| crystal | symmetry | system | theory | result |
|---|---|---|---|---|
| HgGeSe | C2/m | p-type transport | HSE06 + SOC | thermoelectric power (TEP) at 600 K with doping of 1e+18 per cubic centimetre -29 μV K⁻¹; thermoelectric power (TEP) at 600 K with doping of 1e+19 per cubic centimetre -29 μV K⁻¹; thermoelectric power (TEP) at 600 K with doping of 1e+20 per cubic centimetre -25 μV K⁻¹; thermoelectric power (TEP) at 600 K with doping of 1e+21 per cubic centimetre 14 μV K⁻¹ |
| Mg₃Al₂N₄ | C2/c | T = 300 K | r2SCAN | heat-carrier mean free path (median) 45 nm; v_median of heat-carrying phonons 6.0 km/s; κ-weighted median phonon relaxation time 6.3 ps |